First-principles data

[r²SCAN+rVV10] glassy IGZO (Ga:In:Zn = 34:33:33) (remark: a learned potential made the glass): Cahill-Pohl minimum thermal conductivity at 300 K = 0.94 W/(m K), Cahill-Pohl minimum thermal conductivity at high temperature = 1.1 W/(m K), longitudinal speed of sound = 5.06 km/s, transverse speed of sound = 2.60 km/s
[HSE] amorphous HfSiO4, Ir on Hf's site, mean over sites (remark: this method failed its lab check; a learned potential made the glass): transition level above valence band (-2/-3) = 4.50 eV, transition level below conduction band (-2/-3) = 1.44 eV, transition level above valence band (-1/-3) = 4.28 eV, transition level below conduction band (-1/-3) = 1.66 eV
[r²SCAN with HSE06's shift] amorphous In62Zn38 oxide (remark: a learned potential made the glass): refractive index at 633 nm = 2.139
[r²SCAN+D3] glassy Te-Sb (18 at.% Sb, balance Te) (remark: a learned potential made the glass): formation energy = 0.043 eV/atom